Computed values

Calculations on an isolated sheet of Sb2SSeI2 (Pmc21) (1-layer slab) with HSE06@PBE yield an ionization energy of 6.50 eV.